When RhRb3H6 (space group Fm-3m, no. 225) is calculated with AM05 (remark: without LO-TO splitting), the top zone-centre optical mode is 1914 cm^-1.

We ran PET-OMat-S (machine-learned potential) on Ag4Nb (space group R-3m, no. 166) (remark: without LO-TO splitting) and found that its top zone-centre optical mode is 172 cm^-1.

When ZrBi2SnO6 (space group R3, no. 146) is calculated with MACE-MPA-0+D3(BJ) (machine-learned potential) (remark: without LO-TO splitting), the top zone-centre optical mode is 558 cm^-1.

We ran PET-OMat-S (machine-learned potential) on VNbTa2O10 (space group Cm, no. 8) (remark: without LO-TO splitting) and found that its top zone-centre optical mode is 961 cm^-1.

When C22H8NiO6S12 (space group P21/c) (at 3 GPa) is calculated with MACE-MPA-0+D3(BJ) (machine-learned potential) (remark: doubtful: it relaxed to a cell whose proportions differ from the given one's by over 8%; without LO-TO splitting), the top zone-centre optical mode is 3253 cm^-1.

We ran PET-OMat-S (machine-learned potential) on FeNaCs2I6 (space group P-3m1, no. 164) (remark: without LO-TO splitting) and found that its top zone-centre optical mode is 202 cm^-1.

When Pb3GeO (space group Pm-3m, no. 221) is calculated with MACE-MPA-0 (machine-learned potential) (remark: without LO-TO splitting), the top zone-centre optical mode is 97 cm^-1.

We ran PET-MAD-S 1.6+D3(BJ) (machine-learned potential) on AuLuBaS2Te (space group Cmcm, no. 63) (remark: without LO-TO splitting) and found that its top zone-centre optical mode is 270 cm^-1.